Computed values

Calculations on a surface Ru atom (bonded to 6 Al and 4 Ru, and to C of the adsorbate; 0.1 Å above the adsorbate-free surface's top heavy atom; one of 2 alike) beside reacted HfCp(NMe2)3 (split into C11H22HfN3 (on Al and Ru) and H (on Ru)) on bare RuAl(110) surface (coverage 1.00 per nm²) with r2SCAN on r2SCAN+rVV10 geometries (remark: other products may be lower) yield a ground-state QTAIM charge of Ru of -1.51 e, a Bader atomic charge q(Ru) in the core-hole final state, hole charge counted of -1.38 e and an initial-state Ru 3d5/2 CLS range over like atoms (max − min) of 0.11 eV.
Calculations on a surface Ru atom (bonded to 9 Ru, and to C of the adsorbate; 0.1 Å above the adsorbate-free surface's top heavy atom) beside reacted CoCp(CO)2 (split into C6H5CoO (on Ru) and CO (on Ru)) on uncovered (0001) face of ruthenium (coverage 0.99 per nm²) with r2SCAN on r2SCAN+rVV10 geometries (remark: other products may be lower) yield a ground-state QTAIM charge of Ru of 0.06 e and a Bader atomic charge q(Ru) in the core-hole final state, hole charge counted of -0.24 e.